Simulation summary

With PBEsol ΔSCF on r2SCAN+rVV10 geometries, we obtain for a C atom (bonded to 3 H and C; C-C 1.49 Å) of intact adsorbed acetylacetone (enol) on hydroxylated anatase TiO2(001) slab with 4.7 terminally bound OH per nm² of surface (adsorbed at a surface density of 0.78 × 10¹⁴ per cm²) (remark: not checked against measurements; the real surface's full reconstruction is left out) a core-level C 1s binding-energy shift (relative to C bonded to 3 H and C in gaseous Hacac, 1.50 Å from its heavy neighbour) of -0.51 eV.
With r2SCAN ΔSCF on r2SCAN+rVV10 geometries, we obtain for a C atom (in C3H9OSi; bonded to 3 H and Si; one of 2 alike) of the adsorbed product of the step O-SiMe3* + H2O2 → O-SiMe2(OMe)* + H2O (earlier: SiMe3(NMe2) binds at O-H and loses NMe2 as HNMe2) on silanol-terminated SiO2 (α-cristobalite, (101) face) with 4.9 single ≡Si–OH sites per nm² (adsorbed at a surface density of 0.61 × 10¹⁴ per cm²) (remark: not checked against measurements; the product may have lower forms) a core-level C 1s binding-energy shift (relative to C bonded to 3 H and Si in gaseous SiMe3(NMe2)) of 0.20 eV.
Calculations on a C atom (bonded to 1 O at 1.43 Å and 3 Si at 1.91 to 1.95 Å; 3.1 Å from the defect's centre; 0.8 Å into the 4H-SiC from the interface at the C face (000-1) of 4H-SiC) at interstitial H (charge +1; 0.1 Å into the amorphous SiO2 from the interface at the C face (000-1) of 4H-SiC) in a stack of nitrogen-containing SiO2 on the ±(0001) surfaces of 4H-SiC with PBEsol ΔSCF on HSE06 geometries (remark: atoms' shifts narrowly missed their lab check; one small model of the interface) yield a core-level C 1s binding-energy shift (relative to the mean line inside the 4H-SiC without the defect) of 2.74 eV, an initial-state part of the C 1s shift (relative to the mean line inside the 4H-SiC without the defect) of 2.53 eV and a final-state (screening) part of the C 1s shift (relative to the mean line inside the 4H-SiC without the defect) of 0.21 eV.
Calculations on a C atom (bonded to 3 H and N; one of 8 alike) of intact adsorbed Ta(NMe2)5 on bare C54-phase TiSi2(001) (adsorbed at a surface density of 0.64 × 10¹⁴ per cm²) with PBEsol ΔSCF on r2SCAN+rVV10 geometries (remark: not checked against measurements; the thin slab distorts; the surface is metastable, as it has a lower form; at best metastable, as a reacted form is lower; the hole is probably overscreened in this small cell) yield a core-level C 1s binding-energy shift (relative to C bonded to 3 H and N in gaseous Ta(NMe2)5, after adding the adsorbate-free surface's work function) of -1.10 eV.
Calculations on a C atom (in C6H18N3Zr; bonded to 3 H and N; C-N 1.46 Å) of reacted Zr(NMe2)4 (split into C6H18N3Zr (on O and Zr) and C2H6N (on Zr)) on bare m-ZrO2(-111) surface (adsorbed at a surface density of 0.75 × 10¹⁴ per cm²) with r2SCAN ΔSCF on r2SCAN+rVV10 geometries (remark: not checked against measurements; other products may be lower) yield a core-level C 1s binding-energy shift (relative to C bonded to 3 H and N in gaseous Zr(NMe2)4, a mean over 8 such atoms) of -0.93 eV, an initial-state part of the C 1s shift (relative to C bonded to 3 H and N in gaseous Zr(NMe2)4, a mean over 8 such atoms) of 0.33 eV and a final-state (screening) part of the C 1s shift (relative to C bonded to 3 H and N in gaseous Zr(NMe2)4, a mean over 8 such atoms) of -1.26 eV.
With HSE06 ΔSCF on r2SCAN+rVV10 geometries, we obtain for a C atom (in C5H5Co; bonded to H, 2 C and Co; one of 5 alike) of the adsorbed product of the step O-H* + CoCp2 → O-Co(C5H5)* + CpH on hydroxylated m-HfO2(-111) with terminal and bridging OH coverages of 2.3 and 2.3 nm⁻² (adsorbed at a surface density of 0.76 × 10¹⁴ per cm²) (remark: not checked against measurements; the product may have lower forms; less sure, as electrons probably drifted into a level that the hole pulls down; functionals disagree widely) a core-level C 1s binding-energy shift (relative to C bonded to 4 H in gaseous CH4) of -1.47 eV.
Calculations on a C atom (in C8H24N4Ta; bonded to 3 H and N; one of 8 alike) of reacted Ta(NMe2)5 (split into C8H24N4Ta (on Mo and O) and C2H6N (on Mo)) on Mo(110)-(2×1) with 0.5 ML of O in threefold hollow sites (adsorbed at a surface density of 0.89 × 10¹⁴ per cm²) with r2SCAN ΔSCF on r2SCAN+rVV10 geometries (remark: not checked against measurements; other products may be lower) yield a core-level C 1s binding-energy shift (relative to C bonded to 3 H and N in gaseous Ta(NMe2)5, after adding the adsorbate-free surface's work function) of -0.12 eV and an initial-state part of the C 1s shift (relative to C bonded to 3 H and N in gaseous Ta(NMe2)5, after adding the adsorbate-free surface's work function) of 1.95 eV.
With HSE06 ΔSCF on r2SCAN+rVV10 geometries, we obtain for a C atom (in C2H5Ga; bonded to 3 H and C) of the adsorbed product of the step O-H* + O-GaEt2* → (O)2GaEt* + C2H6 (earlier: GaEt3 binds at O-H and loses Et as C2H6) on hydroxylated α-Al2O3(0001) surface with 15.3 bridging OH groups per nm² (adsorbed at a surface density of 0.73 × 10¹⁴ per cm²) (remark: not checked against measurements; the product may have lower forms) a core-level C 1s binding-energy shift (relative to C bonded to 3 H and C in gaseous GaEt3) of -0.86 eV.